Calculated properties

According to r2SCAN, crystalline ScWN2 deposited on amorphous HfO2 (remark: a learned potential made the glass; this method failed its lab check) has an EWF of 3.611 eV.
At the r2SCAN level, crystalline Cr3Ir deposited on amorphous Al2O3 (remark: a learned potential made the glass; this method failed its lab check) shows an EWF of 4.574 eV.
At the r2SCAN level, Lu3Zr deposited on amorphous SiO2 (remark: a learned potential made the glass) shows an EWF of 3.288 eV, a work function of the metal surface exposed by separating the interface of 2.912 eV and a work of separation W_sep without relaxation of 2.915 J m⁻².
According to r2SCAN, IrPt deposited on amorphous HfO2 (remark: a learned potential made the glass; this method failed a lab check: effective work function on HfO₂) has an EWF of 5.086 eV.